Task: estimate the ωB97X-D3(BJ) result for the reactant complex for gas-phase oxidative addition of CH₃CH₂I to RhCl(CO) to give Rh(C₂H₅)ClI(CO) (spin multiplicity 3).
Answer: entropy relative to the separated reactants at 298 K and 1 bar -138.5 J/(mol K), sum of Hirshfeld charges on the atoms of the first reactant -0.18 e and net spin population (α − β) on the first reactant moiety 1.87

Task: estimate the ωB97X-D3(BJ) result for a ligand-transfer intermediate in the gas-phase reaction SnCl₂ + AlH₃ → SnHCl + AlH₂Cl (total spin 0, having both the existing and the new bonds).
Answer: entropy relative to the separated reactants at 298 K and 1 bar -141.5 J/(mol K), additional inter-reactant Sn–Al bond distance 3.10 Å, Mayer bond order of the additional Sn–Al bond between the two reactants 0.19 and sum of Hirshfeld charges on the atoms of the first reactant 0.08 e

Q: What does ωB97X-D3(BJ) give for the entrance-channel complex of the gas-phase GaF₃ + HCOOH → Ga(HCOO)F₂ + HF protolysis (S = 0)?
A: The entropy relative to the separated reactants at 298 K and 1 bar is -161.0 J/(mol K) and the sum of Hirshfeld charges on the atoms of the first reactant is -0.21 e.

Task: estimate the ωB97X-D3(BJ) result for the product complex of the gas-phase reaction Hf(CH3O)(MeCp)2(CH3) + SiH3OH → Hf(OSiH3)(MeCp)2(CH3) + CH3OH (singlet; second reactant: a molecular model of a lone silanol, in its smallest model; surface modeled: silica).
Answer: entropy relative to the separated reactants at 298 K and 1 bar -168.7 J/(mol K) and sum of Hirshfeld charges on the atoms of the first reactant 0.16 e

Task: estimate the ωB97X-D3(BJ) result for the reactant complex of the gas-phase ligand exchange MoH2Cp2 + AlH3 → MoH3Cp + AlH2Cp (singlet).
Answer: entropy relative to the separated reactants at 298 K and 1 bar -141.7 J/(mol K), additional inter-reactant Mo–Al bond distance 2.93 Å, Mayer bond order of the additional Mo–Al bond between the two reactants 0.39, additional inter-reactant H–Al bond distance 1.92 Å, Mayer bond order of the additional H–Al bond between the two reactants 0.21 and sum of Hirshfeld charges on the atoms of the first reactant 0.40 e

Q: What does ωB97X-D3(BJ) give for the reactant complex of the gas-phase abstraction Ir(EtCp)(cod) + CH3 → Ir(cyclo[CH2CH2CHCHCH2CHCHCH])(EtCp) + CH4 (doublet; cod: 1,5-cyclooctadiene)?
A: The entropy relative to the separated reactants at 298 K and 1 bar is -100.9 J/(mol K), the sum of Hirshfeld charges on the atoms of the first reactant is 0.00 e and the net spin population (α − β) on the first reactant moiety is 0.02.

Q: What does ωB97X-D3(BJ) give for an intermediate of the gas-phase ligand exchange Ni(CH2CHCH2)Cp + AlH3 → NiHCp + AlH2(CH2CHCH2) (total spin 0, having both the existing and the new bonds)?
A: The entropy relative to the separated reactants at 298 K and 1 bar is -155.3 J/(mol K), the additional inter-reactant Ni–Al bond distance is 2.62 Å, the Mayer bond order of the additional Ni–Al bond between the two reactants is 0.28 and the sum of Hirshfeld charges on the atoms of the first reactant is 0.13 e.

Q: What does ωB97X-D3(BJ) give for the reactant complex of the gas-phase abstraction ScBr3 + SiH3 → ScBr2 + SiH3Br (doublet)?
A: The entropy relative to the separated reactants at 298 K and 1 bar is -129.1 J/(mol K), the additional inter-reactant Sc–Si bond distance is 2.79 Å, the Mayer bond order of the additional Sc–Si bond between the two reactants is 0.48, the sum of Hirshfeld charges on the atoms of the first reactant is -0.13 e and the net spin population (α − β) on the first reactant moiety is 0.46.